HfTaPdSb3 (I212121, orthorhombic)
functional: HSE
remark: doubtful
energy of mixing from Ta2PdSb3 and Hf2PdSb3 in the P-4m2 structure: 11.34 meV/atom